DFT results

TiZnAl (P63/mmc) by GGA-PBEsol → elastic tensor component C33 213.2 GPa, elastic tensor component C44 98.38 GPa, Poisson's ratio (Voigt–Reuss–Hill average) 0.202, polycrystalline longitudinal sound velocity 6.788 km s⁻¹, aggregate shear-wave velocity V_S 4.149 km s⁻¹, Debye temperature from elastic constants 552.0 K
hexagonal SrLiP (P6_3/mmc), constrained to the SrLiAs lattice by GGA-PBEsol → elastic tensor component C33 60.49 GPa, elastic tensor component C44 33.17 GPa, Poisson's ratio (Voigt–Reuss–Hill average) 0.150, polycrystalline longitudinal sound velocity 5.102 km s⁻¹, aggregate shear-wave velocity V_S 3.273 km s⁻¹, Debye temperature from elastic constants 375.7 K